The Y_{Ge} defect in rhombohedral germanium(II) telluride was studied in r2SCAN+rVV10, where its distance from the Y atom to its nearest neighbour, Te (charge +1) equals 3.04 Å and its displacement of the Y atom from the lattice site (charge +1) equals 0.37 Å.